HSE06-D3//r2SCAN+rVV10 run on GaMe3 adsorbed on bare amorphous HfO2, coverage 0.84 per nm², intact (remark: not checked against measurements; one small patch, and a learned potential made the glass) finished: adsorption energy (negative if bound) = -1.88 eV